Crystal & Space group & Case & Method & Remark & Result \\
\hline
monoclinic ordered AgInSe0.5S1.5 & C2 & In_{Ag}, at the chemical potential limit most favorable to the defect & r2SCAN+rVV10 with HSE06 band edges & further charges may be stable & energy of formation for net charge +2 with the electron chemical potential at the VBM -0.66 eV; energy of formation for net charge 0 with the electron chemical potential at the VBM 1.81 eV \\
monoclinic Bi6ZnO15P2 & C2 & Li_{Zn}, at the chemical potential limit most favorable to the defect & r2SCAN with HSE06 band edges & - & energy of formation for net charge +2 with the electron chemical potential at the VBM -0.61 eV; energy of formation for net charge -1 with the electron chemical potential at the VBM 2.11 eV \\
tetragonal As2O5 & - & Mo_{As}, 4a site (0.1, 0.1, 0), in equilibrium with the host's decomposition products & r2SCAN with HSE06 band edges & - & energy of formation for net charge +1 with the electron chemical potential at the VBM -1.63 eV; energy of formation for net charge 0 with the electron chemical potential at the VBM 1.03 eV; energy of formation for net charge -1 with the electron chemical potential at the VBM 4.77 eV \\
monoclinic Sr3Si2As4 & C2/c & N_{As}, 8f site at (0.25, 0.2, 0.28), most favorable growth conditions for the defect & r2SCAN+rVV10 with HSE06 band edges & - & energy of formation for net charge 0 with the electron chemical potential at the VBM 1.82 eV \\
columbite Nb2MgO6 & - & V_{O}, defect on 8d at 0.08, 0.12, 0.59, under the growth conditions where it forms most easily & r2SCAN with HSE06 band edges & further charges may be stable & energy of formation for net charge +2 with the electron chemical potential at the VBM -5.22 eV; energy of formation for net charge +1 with the electron chemical potential at the VBM -1.65 eV; energy of formation for net charge 0 with the electron chemical potential at the VBM 2.48 eV \\
orthorhombic BaSbO4B & Pnma & V_{O}, 4c position, (x, y, z) = (0.41, 0.25, 0.58), growth chemical potentials minimizing the defect's E_form & r2SCAN with HSE06 band edges & further charges may be stable & energy of formation for net charge +2 with the electron chemical potential at the VBM -3.60 eV; energy of formation for net charge +1 with the electron chemical potential at the VBM -0.99 eV; energy of formation for net charge 0 with the electron chemical potential at the VBM 1.30 eV \\
monoclinic ZnBa2Si2O7 & C2/c & F_{O}, 8f site at (0.11, 0.13, 0.13), most favorable growth conditions for the defect & r2SCAN with HSE06 band edges & - & energy of formation for net charge +1 with the electron chemical potential at the VBM -2.42 eV; energy of formation for net charge -1 with the electron chemical potential at the VBM 7.48 eV \\
tetragonal ordered MgTe0.25Se0.5S0.25 & P-4m2 & V_{S}, at the chemical potential limit most favorable to the defect & r2SCAN+rVV10 with HSE06 band edges & - & energy of formation for net charge +2 with the electron chemical potential at the VBM -0.88 eV; energy of formation for net charge +1 with the electron chemical potential at the VBM 0.23 eV; energy of formation for net charge 0 with the electron chemical potential at the VBM 1.43 eV; energy of formation for net charge -1 with the electron chemical potential at the VBM 4.35 eV; energy of formation for net charge -2 with the electron chemical potential at the VBM 7.99 eV \\
YBiO4 & P2/c & Bi on Y's site, in equilibrium with the phases into which the crystal would decompose & r2SCAN with HSE06 band edges & - & energy of formation for net charge +2 with the electron chemical potential at the VBM -2.45 eV; energy of formation for net charge 0 with the electron chemical potential at the VBM 0.34 eV \\
bismuthinite (Bi2S3) & - & H_{i}, at the chemical potential limit most favorable to the defect & r2SCAN+rVV10 with HSE06 band edges & - & energy of formation for net charge +1 with the electron chemical potential at the VBM -0.46 eV; energy of formation for net charge -1 with the electron chemical potential at the VBM 2.95 eV \\
orthorhombic ScCuSrS3 & Cmcm & Li_{Sr}, at the chemical potential limit most favorable to the defect & r2SCAN with HSE06 band edges & - & energy of formation for net charge 0 with the electron chemical potential at the VBM 1.04 eV; energy of formation for net charge -1 with the electron chemical potential at the VBM 1.07 eV \\
monoclinic Al2SrGeO6 & C2/c & O_{i}, at the chemical potential limit most favorable to the defect & r2SCAN with HSE06 band edges & - & energy of formation for net charge +2 with the electron chemical potential at the VBM 1.49 eV; energy of formation for net charge +1 with the electron chemical potential at the VBM 1.69 eV; energy of formation for net charge 0 with the electron chemical potential at the VBM 2.43 eV; energy of formation for net charge -1 with the electron chemical potential at the VBM 5.50 eV; energy of formation for net charge -2 with the electron chemical potential at the VBM 7.94 eV \\
1T-HfSe2 & - & N_{Se}, at the chemical potential limit most favorable to the defect & r2SCAN+rVV10 with HSE06 band edges & - & energy of formation for net charge 0 with the electron chemical potential at the VBM 1.20 eV; energy of formation for net charge -1 with the electron chemical potential at the VBM 1.21 eV \\
monoclinic CsOH·3H2O & P21/c & K_{Cs}, at the chemical potential limit most favorable to the defect & r2SCAN+rVV10 with HSE06 band edges & - & energy of formation for net charge +1 with the electron chemical potential at the VBM -1.63 eV; energy of formation for net charge 0 with the electron chemical potential at the VBM 0.26 eV; energy of formation for net charge -1 with the electron chemical potential at the VBM 7.33 eV \\
α-Ge3N4 & - & V_{Ge}, 6c site at fractional coordinates (0.09, 0.83, 0.3), chemical potentials from the compound's predicted decomposition products & r2SCAN with HSE06 band edges & further charges may be stable & energy of formation for net charge -4 with the electron chemical potential at the VBM 17.93 eV \\
rhombohedral AlGaO3 & R32 & Cl_{O}, defect on 9d at 0.32, 0, 0, under the growth conditions where it forms most easily & r2SCAN with HSE06 band edges & further charges may be stable & energy of formation for net charge +1 with the electron chemical potential at the VBM -0.21 eV \\
tetragonal Ga2TeS2 & I41md & N_{S}, at the chemical potential limit most favorable to the defect & r2SCAN+rVV10 with HSE06 band edges & further charges may be stable & energy of formation for net charge +1 with the electron chemical potential at the VBM 2.36 eV; energy of formation for net charge 0 with the electron chemical potential at the VBM 2.16 eV; energy of formation for net charge -1 with the electron chemical potential at the VBM 3.00 eV \\
half-Heusler BiPdLa & - & O_{Bi}, at the chemical potential limit most favorable to the defect & r2SCAN+rVV10 with HSE06 band edges & - & energy of formation for net charge +1 with the electron chemical potential at the VBM 3.31 eV; energy of formation for net charge 0 with the electron chemical potential at the VBM 3.77 eV \\
monoclinic PdGeSeS2 & C2/m & Pd_{Ge}, at the chemical potential limit most favorable to the defect & r2SCAN+rVV10 with HSE06 band edges & - & energy of formation for net charge +2 with the electron chemical potential at the VBM 2.15 eV; energy of formation for net charge +1 with the electron chemical potential at the VBM 2.00 eV; energy of formation for net charge 0 with the electron chemical potential at the VBM 2.28 eV; energy of formation for net charge -1 with the electron chemical potential at the VBM 3.28 eV; energy of formation for net charge -2 with the electron chemical potential at the VBM 5.03 eV; energy of formation for net charge -3 with the electron chemical potential at the VBM 7.76 eV \\
orthorhombic MgBa4Si2N6 & Fddd & V_{Ba}, 16g position, fractional coordinates 0.12, 0.12, 0.47, growth environment where the defect forms most readily & r2SCAN with HSE06 band edges & further charges may be stable & energy of formation for net charge -1 with the electron chemical potential at the VBM 4.26 eV; energy of formation for net charge -2 with the electron chemical potential at the VBM 4.97 eV \\
chalcopyrite ZnGeAs2 & I-42d & Zn vacancy, in the growth that favours it most & r2SCAN with HSE06 band edges & - & energy of formation for net charge 0 with the electron chemical potential at the VBM 2.13 eV; energy of formation for net charge -1 with the electron chemical potential at the VBM 2.14 eV; energy of formation for net charge -2 with the electron chemical potential at the VBM 2.20 eV \\
rhombohedral Ru3Ti2As2 & R3m & V_{Ru}, lattice site 3a (0 0 0.87), growth environment most favourable for its incorporation & r2SCAN with HSE06 band edges & further charges may be stable & energy of formation for net charge -2 with the electron chemical potential at the VBM 0.62 eV \\
monoclinic Mo3Bi2O12 & P21/c & Bi_{i}, at the chemical potential limit most favorable to the defect & r2SCAN with HSE06 band edges & further charges may be stable & energy of formation for net charge +3 with the electron chemical potential at the VBM -6.33 eV; energy of formation for net charge +2 with the electron chemical potential at the VBM -3.63 eV; energy of formation for net charge +1 with the electron chemical potential at the VBM -0.31 eV \\
Cu2ScInO4 & P-3m1 & Sn on In's site, in the growth that favours it most & r2SCAN with HSE06 band edges & further charges may be stable & energy of formation for net charge +1 with the electron chemical potential at the VBM -0.48 eV; energy of formation for net charge 0 with the electron chemical potential at the VBM 1.56 eV \\
monoclinic C11H10O3 & P21 & Cl_{O}, 2a site (0.13, 0.5, 0.02), in equilibrium with the host's decomposition products & r2SCAN+rVV10 with HSE06 band edges & - & energy of formation for net charge +1 with the electron chemical potential at the VBM -0.03 eV; energy of formation for net charge 0 with the electron chemical potential at the VBM 0.37 eV; energy of formation for net charge -1 with the electron chemical potential at the VBM 2.89 eV \\
stannite ZnCu2SiTe4 & - & Li_{Zn}, at the chemical potential limit most favorable to the defect & r2SCAN+rVV10 with HSE06 band edges & - & energy of formation for net charge 0 with the electron chemical potential at the VBM 0.42 eV; energy of formation for net charge -1 with the electron chemical potential at the VBM 0.46 eV \\
monoclinic IrP2 & P21/c & S_{P}, 4e position (0.34, 0.62, 0.13), grown under conditions most conducive to this defect & r2SCAN with HSE06 band edges & further charges may be stable & energy of formation for net charge +1 with the electron chemical potential at the VBM -0.04 eV; energy of formation for net charge 0 with the electron chemical potential at the VBM 1.10 eV \\
Rb2Pd3Se4 & Fddd & Pd vacancy, site 8a at 0.12 0.12 0.12, in the growth that favours it most & r2SCAN+rVV10 with HSE06 band edges & - & energy of formation for net charge +2 with the electron chemical potential at the VBM 0.98 eV; energy of formation for net charge +1 with the electron chemical potential at the VBM 0.89 eV; energy of formation for net charge 0 with the electron chemical potential at the VBM 1.20 eV; energy of formation for net charge -1 with the electron chemical potential at the VBM 1.99 eV; energy of formation for net charge -2 with the electron chemical potential at the VBM 3.23 eV \\
Cd4TeSe2S & I-42m & V on Cd's site, in the growth that favours it most & r2SCAN+rVV10 with HSE06 band edges & - & energy of formation for net charge +3 with the electron chemical potential at the VBM 0.96 eV; energy of formation for net charge +2 with the electron chemical potential at the VBM 0.51 eV; energy of formation for net charge +1 with the electron chemical potential at the VBM 0.30 eV; energy of formation for net charge 0 with the electron chemical potential at the VBM 1.54 eV \\
Ga5As3Se3 & Pmm2 & Se vacancy, site 1b at 0 0.5 0.76, in the growth that favours it most & r2SCAN+rVV10 with HSE06 band edges & - & energy of formation for net charge +2 with the electron chemical potential at the VBM 1.31 eV; energy of formation for net charge +1 with the electron chemical potential at the VBM 1.53 eV; energy of formation for net charge 0 with the electron chemical potential at the VBM 1.12 eV; energy of formation for net charge -1 with the electron chemical potential at the VBM 2.24 eV; energy of formation for net charge -2 with the electron chemical potential at the VBM 3.76 eV \\
rhombohedral Sr6YAlB6O18 & R-3 & V_{B}, at the chemical potential limit most favorable to the defect & r2SCAN with HSE06 band edges & - & energy of formation for net charge +2 with the electron chemical potential at the VBM 0.48 eV; energy of formation for net charge +1 with the electron chemical potential at the VBM 1.43 eV; energy of formation for net charge 0 with the electron chemical potential at the VBM 3.51 eV; energy of formation for net charge -1 with the electron chemical potential at the VBM 5.91 eV; energy of formation for net charge -2 with the electron chemical potential at the VBM 8.98 eV; energy of formation for net charge -3 with the electron chemical potential at the VBM 12.24 eV \\
Li2Pt(IO3)6 & P3 & interstitial Li, in equilibrium with the phases into which the crystal would decompose & r2SCAN with HSE06 band edges & further charges may be stable & energy of formation for net charge +1 with the electron chemical potential at the VBM -1.16 eV; energy of formation for net charge 0 with the electron chemical potential at the VBM 1.19 eV; energy of formation for net charge -1 with the electron chemical potential at the VBM 5.01 eV \\